Compound & Space group & Theory & Static dielectric constant ε0 \\
\hline
Ba₂F₂Te₂Zn & P4̄m2 & r²SCAN & 12.1 \\